monoclinic ZrO2 in P21/c, Cl on O's site next to Si on Zr's site, charge 0, spin 1/2, on the O site with 3 Zr at a mean 2.09 Å, about C1 symmetry, nucleus: Cl with 1 Si at 2.35 Å, 2 Zr at 2.54 Å and 1 O at 2.70 Å, part of the defect, 2.54 Å from the atom with the most spin by r²SCAN on HSE06 geometries (remark: this charge is never the stable one; the isotropic part lacks core polarization; in a test radical the isotropic part was over 25% off the all-electron value) => ³⁵Cl isotropic hyperfine coupling constant 0.89 MHz, ³⁵Cl dipolar hyperfine constant T (A∥ = a_iso + 2T) 0.58 MHz